Simulation summary

HSE06 gives the (100) surface of Zr4CoNi in I422 (6.3 Å film) a density of states N(E) averaged over approximately EF ± 0.2 eV of 0.828 states/eV per atom.
PBEsol gives a (100) surface slab of intermetallic YTi₂Ir₂ (film thickness ~8 Å, plane indexed on the ordered lattice, Pt replacing the outermost Ir atoms) a density of states N(E) averaged over approximately EF ± 0.2 eV of 1.166 states/eV per atom, a spin polarization near EF of -0.02 % and a largest local spin magnetic moment μ_spin of 0.293 μ_B.
r²SCAN gives a (100) slab of molybdenum cobalt nickel silicide (MoCoNi₂Si₅) in I4̄m2, no. 119 (t_film = 3.8 Å) a density of states N(E) averaged over approximately EF ± 0.2 eV of 0.810 states/eV per atom.
PBEsol gives the (10-10) surface of Mn5Ir in P-62m (11.3 Å film) a density of states N(E) averaged over approximately EF ± 0.2 eV of 1.231 states/eV per atom.
HSE06 predicts that a (101̄0) surface slab of titanium cobalt germanide (TiCoGe) (film thickness ~10 Å, plane indexed on the ordered lattice, Pd replacing the outermost Co atoms) has a density of states N(E) averaged over approximately EF ± 0.2 eV of 0.489 states/eV per atom.
HSE03 predicts that the (100) surface of Zr4TiIn3 in I4/mmm (8.7 Å film) has a density of states N(E) averaged over approximately EF ± 0.2 eV of 0.883 states/eV per atom.
PBEsol gives a (010) slab of intermetallic Sr₂MgPt₂Sn₃ in Cm, no. 8 (t_film = 11.1 Å) a density of states N(E) averaged over approximately EF ± 0.2 eV of 0.461 states/eV per atom.
r²SCAN+rVV10 gives a (100) slab of intermetallic Cr₃Rh₄ in I4/mmm, no. 139 (t_film = 5.3 Å) (remark: doubtful: the cells may differ in a second way, such as a distortion that only some of them made, so their differences needn't come from the stated change) a density of states N(E) averaged over approximately EF ± 0.2 eV of 1.112 states/eV per atom.
HSE06 predicts that a (0001) slab of intermetallic Ti₄Mo₃ in R3̄m, no. 166 (t_film = 12.8 Å) has a density of states N(E) averaged over approximately EF ± 0.2 eV of 1.032 states/eV per atom.
HSE06 gives Pt3Sb2 in Ibam a density of states N(E) averaged over approximately EF ± 0.2 eV of 0.250 states/eV per atom.
r²SCAN predicts that NdNi2P2 in I4/mmm has a density of states N(E) averaged over approximately EF ± 0.2 eV of 0.395 states/eV per atom, a spin polarization near EF of 9.61 % and a largest local spin magnetic moment μ_spin of 3.088 μ_B.
r²SCAN+rVV10 gives a (110) slab of Nb₂Mo₂CN₃ in P2/m, no. 10 (t_film = 12.7 Å) a density of states N(E) averaged over approximately EF ± 0.2 eV of 0.453 states/eV per atom.
r²SCAN+SOC predicts that intermetallic RhAl₂ in P6̄2m, no. 189 has a density of states N(E) averaged over approximately EF ± 0.2 eV of 0.264 states/eV per atom.
PBEsol predicts that a (001) slab of nickel niobium oxide (NiNbO₄) in C2/m, no. 12 (t_film = 12.2 Å) has a density of states N(E) averaged over approximately EF ± 0.2 eV of 0.173 states/eV per atom, a spin polarization near EF of 11.58 % and a largest local spin magnetic moment μ_spin of 0.910 μ_B.
PBEsol predicts that a (101) slab of intermetallic Y₅NiAu₄ in P4/mmm, no. 123 (t_film = 6.9 Å) has a density of states N(E) averaged over approximately EF ± 0.2 eV of 0.804 states/eV per atom.
PBEsol gives the (100) surface of GaAlAs2 in Imm2 (7.4 Å film) (remark: doubtful) a density of states N(E) averaged over approximately EF ± 0.2 eV of 0.281 states/eV per atom.
LDA gives a (100) slab of yttrium niobium silicide (YNbSi) in P4/nmm, no. 129 (t_film = 9.9 Å) a density of states N(E) averaged over approximately EF ± 0.2 eV of 1.083 states/eV per atom.
PBEsol predicts that a (001) slab of titanium zinc oxide (Ti₃Zn₂O) in P4₁32, no. 213 (t_film = 6.7 Å) has a density of states N(E) averaged over approximately EF ± 0.2 eV of 0.917 states/eV per atom.
HSE06 predicts that a (001) film of Ca4Sn2N (about 7 Å thick (on the ordered crystal's own axes), with Cd for the outermost Ca) has a density of states N(E) averaged over approximately EF ± 0.2 eV of 0.293 states/eV per atom.
r²SCAN+SOC predicts that the (10-10) surface of MgYPd4Sn2 in R-3m (4.0 Å film) has a density of states N(E) averaged over approximately EF ± 0.2 eV of 0.556 states/eV per atom.
WC gives LaScPd2 in P4/mmm a density of states N(E) averaged over approximately EF ± 0.2 eV of 0.943 states/eV per atom and a mean Fermi velocity ⟨vF⟩ of 4.150 10⁵ m/s.
HISS predicts that Ge₆SiC in Cm, no. 8 has a density of states N(E) averaged over approximately EF ± 0.2 eV of 0.018 states/eV per atom.
LDA gives a (112̄0) slab of intermetallic CaMgAu₂ in R3̄m, no. 166 (t_film = 4.7 Å) a density of states N(E) averaged over approximately EF ± 0.2 eV of 0.450 states/eV per atom.
rev-vdW-DF2 gives a (110) slab of intermetallic ZrIr₂Zn in Fm3̄m, no. 225 (t_film = 8.9 Å) a density of states N(E) averaged over approximately EF ± 0.2 eV of 0.453 states/eV per atom.
optPBE-vdW predicts that a (0001) slab of intermetallic Ca₂IrZn₆ in P3̄m1, no. 164 (t_film = 11.9 Å) (remark: doubtful) has a density of states N(E) averaged over approximately EF ± 0.2 eV of 0.475 states/eV per atom.
PBEsol predicts that a (110) slab of intermetallic RhNiAl₂ in Fm3̄m, no. 225 (t_film = 16.6 Å) has a density of states N(E) averaged over approximately EF ± 0.2 eV of 0.547 states/eV per atom.
HSE06 predicts that strontium gallium silicide (SrGaSi) in P6̄m2, no. 187 has a density of states N(E) averaged over approximately EF ± 0.2 eV of 0.306 states/eV per atom and a mean Fermi velocity ⟨vF⟩ of 7.143 10⁵ m/s.
HSEsol predicts that rhodium silicide (Rh₃Si) in I4/mcm, no. 140 has a density of states N(E) averaged over approximately EF ± 0.2 eV of 0.609 states/eV per atom.
HSE06 predicts that the (11-20) surface of AgCu2 in P3112 (8.4 Å film) has a density of states N(E) averaged over approximately EF ± 0.2 eV of 0.207 states/eV per atom.
vdW-DF3-opt2 predicts that intermetallic CaSc₄Pd₅ in P4/mmm, no. 123 has a density of states N(E) averaged over approximately EF ± 0.2 eV of 0.585 states/eV per atom.
HISS gives intermetallic NiAu₂ in C2/m, no. 12 a density of states N(E) averaged over approximately EF ± 0.2 eV of 0.229 states/eV per atom, a spin polarization near EF of -8.45 % and a largest local spin magnetic moment μ_spin of 0.960 μ_B.
PBEsol gives a (010) slab of intermetallic NiAu₂CuSn₂ in Immm, no. 71 (t_film = 8.3 Å) (remark: doubtful) a density of states N(E) averaged over approximately EF ± 0.2 eV of 0.442 states/eV per atom.